First-principles data

At the LDA against the same structure level, diyttrium tritelluride (Y₂Te₃) [R3̄m, rhombohedral] (compare: structure) shows a LDA energy relative to the lower-energy structure reported for its trial of 69 meV atom⁻¹.
At the DFT-r2SCAN level, ThUF₉ [P422, tetragonal] shows a ρ of 7.70 g/cm^3 and a cohesive energy of the solid of 5.77 eV per atom.
According to r2SCAN+rVV10, W₄Si₈N₁₆Se₃ [Pc, monoclinic] has a modulus of elasticity in shear of 45 GPa and a modulus of elasticity of 112 GPa.
At the r2SCAN+U+rVV10 level, W2I3Cl3 [P-62m] shows a ΔH_f of -0.61 eV per atom.
At the DFT-r2SCAN level, MnMo₂O₄ [Ima2, orthorhombic] shows a ρ of 6.67 g/cm^3, a decomposition energy (negative if stable) of 84 meV atom⁻¹ and a cohesive energy of the solid of 5.56 eV per atom.
At the DFT-r2SCAN level, Ni₂Be₂Si [P4̄c2, tetragonal] shows a magnetization M of 0.00 μ_B/atom.
According to DFT-PBE, Cs₂PdF₆ [Fm3̄m, cubic] has a computed band gap E_g of 2.29 eV.
According to DFT-r2SCAN, Na₄Ba₃N [P6₃/m, hexagonal] has a ρ of 2.53 g/cm^3, a decomposition energy (negative if stable) of 4 meV atom⁻¹, a cohesive energy of the solid of 2.14 eV per atom and a density of states at the Fermi energy of 0.52 per eV per atom.